Calculated properties

non-crystalline Al₂O₃ with F, in reconstructed form, one impact of a neutral 50 eV Ar atom, incident along the normal, aimed at a point 0.1 Å from the highest Al atom, on a line that passes 0.84 Å from F 1.3 Å above the top and 0.10 Å from Al at the top, slab at 0 K / PBEsol on r2SCAN geometries (remark: not checked against measurements; one trajectory, not a mean; a learned potential made the glass) / net energy change of the relaxed slab plus any departed species at rest, relative to the pristine slab and the free projectile: 1.42 eV
clean (100)-oriented tungsten surface, one impact of a neutral 25 eV He atom, incident along the normal, on a line that passes 1.16 Å from W at the top and 1.63 Å from W at the top, slab at 0 K / r2SCAN+rVV10 on r2SCAN geometries (remark: not checked against measurements; a longer run might end differently; one trajectory, not a mean) / residual energy change of the relaxed slab with the He and everything it emitted, at rest, versus the pristine slab and the isolated projectile: 5.71 eV
clean Si(100) (p(2×2), buckled dimers), one impact of a neutral 50 eV Ar atom, incident at 75° from the normal, on a line that passes 0.90 Å from Si at the top and 1.96 Å from Si 0.7 Å below the top, slab at 0 K / r2SCAN+rVV10 on r2SCAN geometries (remark: not checked against measurements; one trajectory, not a mean; too near zero to tell its sign) / net energy change of the relaxed slab plus any departed species at rest, relative to the pristine slab and the free projectile: 0.18 eV
OCH₃-bearing α-cristobalite SiO₂(101), 4.9 per nm², one impact of a neutral 25 eV Ar atom, incident along the normal, aimed at a point 0.1 Å from the highest Si atom, on a line that passes 1.24 Å from H 1.9 Å above the top and 1.33 Å from C 0.8 Å above the top, slab at 0 K / PBEsol on r2SCAN geometries (remark: not checked against measurements; one trajectory, not a mean) / net energy change of the relaxed slab plus any departed species at rest, relative to the pristine slab and the free projectile: 0.29 eV
fluorinated m-HfO₂(1̄11) slab with F coverage of 18.3 nm⁻², one impact of a neutral 75 eV Ar atom, incident along the normal, aimed at a point 0.1 Å from the highest Hf atom, on a line that passes 0.54 Å from F 1.8 Å above the top and 0.10 Å from Hf at the top, slab at 0 K / DFT-r2SCAN (remark: not checked against measurements; one trajectory, not a mean) / net energy change of the relaxed slab plus any departed species at rest, relative to the pristine slab and the free projectile: 7.66 eV
clean MgO(100), one impact of a neutral 5 eV H atom, incident along the normal, on a line that passes 1.09 Å from O at the top and 1.11 Å from Mg at the top, slab at 0 K / RPBE on r2SCAN geometries (remark: not checked against measurements; one trajectory, not a mean) / residual energy change of the relaxed slab with the H and everything it emitted, at rest, versus the pristine slab and the isolated projectile: -0.52 eV
reconstructed bare β-Si₃N₄(0001), one impact of a neutral 25 eV Br atom, incident along the normal, on a line that passes 1.78 Å from N 0.8 Å below the top and 0.46 Å from Si 1.9 Å below the top, slab at 0 K / PBEsol on r2SCAN geometries (remark: not checked against measurements; a longer run might end differently; one trajectory, not a mean) / residual energy change of the relaxed slab with the Br and everything it emitted, at rest, versus the pristine slab and the isolated projectile: -1.75 eV
WSe₂ in the monolayer limit, one impact of a neutral 35 eV Ar atom, incident along the normal, aimed at a point 0.1 Å from the highest atom, which is Se, on a line that passes 0.10 Å from Se at the top and 1.81 Å from W 1.7 Å below the top, slab at 0 K / RPBE on r2SCAN geometries (remark: not checked against measurements; one trajectory, not a mean) / net energy change of the relaxed slab plus any departed species at rest, relative to the pristine slab and the free projectile: 4.52 eV